Calculated properties

According to HSE06, the Ba$_{2}$SnTe$_{3}$(001) surface in C2/c, No. 15 (4.5 Å film) has an average nearest-neighbor distance of 3.082 Å, a height difference between the highest and lowest nuclei in the film of 2.902 Å and a minimum distance between any two atoms of 2.774 Å. According to PBEsol, the CoNiRu$_{2}$(11$\bar{2}$0) surface in R$\bar{3}$m, No. 166 (3.9 Å film) has an average nearest-neighbor distance of 2.387 Å, a height difference between the highest and lowest nuclei in the film of 2.387 Å and a minimum distance between any two atoms of 2.282 Å. At the r2SCAN level, a (100)-oriented surface of rammelsbergite (As$_{2}$Ni) (4.7 Å film) shows an average nearest-neighbor distance of 2.252 Å, a height difference between the highest and lowest nuclei in the film of 4.139 Å and a minimum distance between any two atoms of 2.238 Å. According to rVV10, a sheet of Hf2Sn3Se10 in C2/m (2 layers) has an average nearest-neighbor distance of 2.731 Å, a height difference Δz between the highest and lowest atoms of 9.464 Å and an average layer-to-layer distance of 6.209 Å. At the r2SCAN level, the (10-10) surface of HfPdAs in P-62m (5.7 Å film) shows an average nearest-neighbor distance of 2.606 Å, a height difference between the highest and lowest nuclei in the film of 4.174 Å and a minimum distance between any two atoms of 2.587 Å. According to HSE06, the BaIn$_{2}$Te$_{4}$(101) surface in P4/nbm, No. 125 (10.9 Å film) has an average nearest-neighbor distance of 2.848 Å, a height difference between the highest and lowest nuclei in the film of 10.09 Å and a minimum distance between any two atoms of 2.628 Å. According to r2SCAN, the AlNiSc$_{2}$(110) surface in P4/mmm, No. 123 (6.8 Å film) has an average nearest-neighbor distance of 2.723 Å, a height difference between the highest and lowest nuclei in the film of 4.685 Å and a minimum distance between any two atoms of 2.522 Å. At the HSE06 level, the BeS$_{5}$Zn$_{4}$(11$\bar{2}$0) surface in R3m, No. 160 (5.6 Å film) shows an average nearest-neighbor distance of 2.214 Å, a height difference between the highest and lowest nuclei in the film of 4.085 Å and a minimum distance between any two atoms of 2.012 Å. At the PBEsol level, a (101)-oriented slab of BaCo$_{2}$Si$_{2}$ (about 11 Å thick (on the ordered crystal's own axes), with Pb for the outermost Si) shows an average nearest-neighbor distance of 2.445 Å, a height difference Δz between the highest and lowest atoms of 11.46 Å and a substituent–host NN distance in the slab of 2.491 Å. At the PBEsol level, the Pt$_{2}$PuSi$_{2}$(100) surface in P4/nmm, No. 129 (6.3 Å film) (remark: not the ground state) shows an average nearest-neighbor distance of 2.534 Å, a height difference between the highest and lowest nuclei in the film of 4.429 Å and a minimum distance between any two atoms of 2.349 Å. At the r2SCAN level, the (100) surface of Mg6AuGa in I4/mmm (4.9 Å film) shows an average nearest-neighbor distance of 2.872 Å, a height difference between the highest and lowest nuclei in the film of 2.948 Å and a minimum distance between any two atoms of 2.781 Å. According to HSE06, the Ca$_{5}$O$_{6}$Zn(010) surface in C2/m, No. 12 (5.0 Å film) has an average nearest-neighbor distance of 2.244 Å, a height difference between the highest and lowest nuclei in the film of 3.119 Å and a minimum distance between any two atoms of 2.182 Å. According to PBEsol, the B$_{2}$CCo$_{2}$Tm(100) surface in I4/mmm, No. 139 (3.5 Å film) has an average nearest-neighbor distance of 1.771 Å, a height difference between the highest and lowest nuclei in the film of 1.748 Å and a minimum distance between any two atoms of 1.462 Å. At the HSE06 level, the Al$_{3}$As$_{2}$InSb$_{2}$(11$\bar{2}$0) surface in P3m1, No. 156 (10.6 Å film) shows an average nearest-neighbor distance of 2.549 Å, a height difference between the highest and lowest nuclei in the film of 9.788 Å and a minimum distance between any two atoms of 2.388 Å. At the r2SCAN level, the Al$_{5}$CuRu$_{4}$(101) surface in P4/m, No. 83 (11.0 Å film) shows an average nearest-neighbor distance of 2.491 Å, a height difference between the highest and lowest nuclei in the film of 10.11 Å and a minimum distance between any two atoms of 2.389 Å. According to r2SCAN, the Mo$_{9}$W$_{2}$(100) surface in C2/m, No. 12 (9.6 Å film) has an average nearest-neighbor distance of 2.653 Å, a height difference between the highest and lowest nuclei in the film of 8.820 Å and a minimum distance between any two atoms of 2.535 Å. At the PBEsol level, a (10-10) film of BaSr2Au6 (about 7 Å thick ({11-20} on the underlying hexagonal axes), with Cu for the outermost Au) shows an average nearest-neighbor distance of 2.719 Å, a height difference Δz between the highest and lowest atoms of 4.288 Å and a substituent–host NN distance in the slab of 2.595 Å. According to PBEsol, a (110)-oriented slab of IrMo (about 10 Å thick ({100} on the underlying cubic axes), with Co for the outermost Ir) has an average nearest-neighbor distance of 2.585 Å, a height difference Δz between the highest and lowest atoms of 7.421 Å and a substituent–host NN distance in the slab of 2.524 Å. According to HSE06, the Ba$_{2}$CuLiP$_{2}$(11$\bar{2}$0) surface in P$\bar{6}$m2, No. 187 (6.4 Å film) has an average nearest-neighbor distance of 2.545 Å, a height difference between the highest and lowest nuclei in the film of 6.189 Å and a minimum distance between any two atoms of 2.222 Å. At the PBEsol level, the (010) surface of InMnF3 in Ama2 (13.5 Å film) (remark: not the ground state) shows an average nearest-neighbor distance of 2.089 Å, a height difference between the highest and lowest nuclei in the film of 11.03 Å and a minimum distance between any two atoms of 1.960 Å. According to r2SCAN, the CCr$_{2}$La$_{2}$Si$_{2}$(100) surface in I4/mmm, No. 139 (6.0 Å film) (remark: doubtful) has an average nearest-neighbor distance of 2.301 Å, a height difference between the highest and lowest nuclei in the film of 4.331 Å and a minimum distance between any two atoms of 1.911 Å. At the PBEsol level, the (11-20) surface of Pb2O3 in R-3 (8.6 Å film) shows an average nearest-neighbor distance of 2.176 Å, a height difference between the highest and lowest nuclei in the film of 7.526 Å and a minimum distance between any two atoms of 2.114 Å. According to PBEsol, the Cu$_{4}$Ni$_{4}$Pt(100) surface in I4/mmm, No. 139 (15.2 Å film) has an average nearest-neighbor distance of 2.465 Å, a height difference between the highest and lowest nuclei in the film of 13.76 Å and a minimum distance between any two atoms of 2.434 Å. At the PBEsol level, the Co$_{3}$RhRu$_{2}$(11$\bar{2}$0) surface in P3m1, No. 156 (7.9 Å film) shows an average nearest-neighbor distance of 2.432 Å, a height difference between the highest and lowest nuclei in the film of 6.576 Å and a minimum distance between any two atoms of 2.330 Å.